r2SCAN predicts that YAg2Al2 (I4/mmm) has a density of states at the Fermi energy of 0.49 per eV per atom.